First-principles data

amorphous In-Ga oxide (In:Ga = 1:2), O atom (bonded to 2 In and 1 Ga; 3.97 Å from the defect) at an O vacancy (charge +2; the missing O was bonded to 1 In and 2 Ga; nearest metals Ga at 2.1 Å, In at 2.1 Å, Ga at 2.2 Å, Ga at 2.6 Å and Ga at 3.4 Å) | DFT-r2SCAN (remark: such values missed their lab check; a learned potential made the glass) | nuclear quadrupole coupling constant C_Q of ¹⁷O 5.33 MHz | EFG asymmetry parameter η 0.28
splitting of surface-bound SiCl2CH3 into surface-bound SiClCH3 and one chlorine adatom on the silicon/titanium-terminated (131) face of C54 TiSi2 (a-axis shortest, c-axis longest) | RPBE//rev-vdW-DF2 (remark: not checked against measurements) | reaction energy relative to isolated adsorbed species, without coadsorbate interactions -0.47 eV